CoPt2 (I41/amd); G0W0@PBEsol; electron lifetime at 2 eV (G0W0 on PBEsol) 2.6 fs; electron inelastic mean free path at 2 eV (G0W0 on top of PBEsol) 2.5 nm; electron inelastic mean free path at 5 eV (G0W0 on top of PBEsol) 1.8 nm; G0W0/PBEsol hot-hole lifetime at 2 eV 2.3 fs; PBEsol+G₀W₀ inelastic mean free path (IMFP) of 2 eV holes 0.6 nm; IMFP of majority-spin electrons relative to minority-spin electrons at 2 eV (single-shot GW, PBEsol orbitals) 4.7
VCoSb (F-43m, No. 216); G0W0@PBEsol; electron lifetime at 2 eV (G0W0 on PBEsol) 1.7 fs; electron inelastic mean free path at 2 eV (G0W0 on top of PBEsol) 0.9 nm; electron inelastic mean free path at 5 eV (G0W0 on top of PBEsol) 1.0 nm; G0W0/PBEsol hot-hole lifetime at 2 eV 4.8 fs; PBEsol+G₀W₀ inelastic mean free path (IMFP) of 2 eV holes 0.6 nm; IMFP of majority-spin electrons relative to minority-spin electrons at 2 eV (single-shot GW, PBEsol orbitals) 1.81
ZrRh2Au (P4/mmm, No. 123), start: PBEsol; G0W0@PBEsol; electron lifetime at 2 eV (G0W0 on PBEsol) 12.8 fs; electron inelastic mean free path at 2 eV (G0W0 on top of PBEsol) 2.9 nm; G0W0/PBEsol hot-hole lifetime at 2 eV 4.4 fs; PBEsol+G₀W₀ inelastic mean free path (IMFP) of 2 eV holes 1.3 nm; electron inelastic mean free path at 5 eV (G0W0 on top of PBEsol) 1.4 nm
Fe3P (I-4); G0W0@PBEsol; electron lifetime at 2 eV (G0W0 on PBEsol) 2.6 fs; electron inelastic mean free path at 2 eV (G0W0 on top of PBEsol) 0.5 nm; electron inelastic mean free path at 5 eV (G0W0 on top of PBEsol) 0.5 nm; G0W0/PBEsol hot-hole lifetime at 2 eV 2.8 fs; PBEsol+G₀W₀ inelastic mean free path (IMFP) of 2 eV holes 0.2 nm; IMFP of majority-spin electrons relative to minority-spin electrons at 2 eV (single-shot GW, PBEsol orbitals) 8.9
SrRhP (P2_13, No. 198), start: PBEsol; G0W0@PBEsol; electron lifetime at 2 eV (G0W0 on PBEsol) 7.6 fs; electron inelastic mean free path at 2 eV (G0W0 on top of PBEsol) 1.9 nm; G0W0/PBEsol hot-hole lifetime at 2 eV 5.7 fs; PBEsol+G₀W₀ inelastic mean free path (IMFP) of 2 eV holes 0.5 nm; electron inelastic mean free path at 5 eV (G0W0 on top of PBEsol) 0.6 nm
MnCoGa (I4mm, No. 107); G0W0@PBEsol; electron lifetime at 2 eV (G0W0 on PBEsol) 3.0 fs; electron inelastic mean free path at 2 eV (G0W0 on top of PBEsol) 1.1 nm; electron inelastic mean free path at 5 eV (G0W0 on top of PBEsol) 1.1 nm; G0W0/PBEsol hot-hole lifetime at 2 eV 4.1 fs; PBEsol+G₀W₀ inelastic mean free path (IMFP) of 2 eV holes 0.6 nm; IMFP of majority-spin electrons relative to minority-spin electrons at 2 eV (single-shot GW, PBEsol orbitals) 15.9
InTa2Se4 (Imm2, No. 44), start: PBEsol; G0W0@PBEsol; electron lifetime at 2 eV (G0W0 on PBEsol) 8.5 fs; electron inelastic mean free path at 2 eV (G0W0 on top of PBEsol) 2.6 nm; G0W0/PBEsol hot-hole lifetime at 2 eV 5.6 fs; PBEsol+G₀W₀ inelastic mean free path (IMFP) of 2 eV holes 1.63 nm; electron inelastic mean free path at 5 eV (G0W0 on top of PBEsol) 0.8 nm
MgPdBi (F-43m, No. 216), start: PBEsol; G0W0@PBEsol; electron lifetime at 2 eV (G0W0 on PBEsol) 13.4 fs; electron inelastic mean free path at 2 eV (G0W0 on top of PBEsol) 8.9 nm; G0W0/PBEsol hot-hole lifetime at 2 eV 6.8 fs; PBEsol+G₀W₀ inelastic mean free path (IMFP) of 2 eV holes 3.3 nm; electron inelastic mean free path at 5 eV (G0W0 on top of PBEsol) 2.5 nm
PdAu4In2 (Cmmm, No. 65), start: PBEsol; G0W0@PBEsol; electron lifetime at 2 eV (G0W0 on PBEsol) 11.5 fs; electron inelastic mean free path at 2 eV (G0W0 on top of PBEsol) 12.2 nm; G0W0/PBEsol hot-hole lifetime at 2 eV 11.3 fs; PBEsol+G₀W₀ inelastic mean free path (IMFP) of 2 eV holes 2.7 nm; electron inelastic mean free path at 5 eV (G0W0 on top of PBEsol) 3.3 nm